Simulation summary

compound, space group, system, functional, result
Rb4Li2BiSb, Amm2, "+3% uniaxial strain along [001], other dimensions held", TPSS, calculated E_gap 0.6 eV
Al₃GaP₃As, Pmm2, -, DFT (r2SCAN), average volume per atom 21 Å³ per atom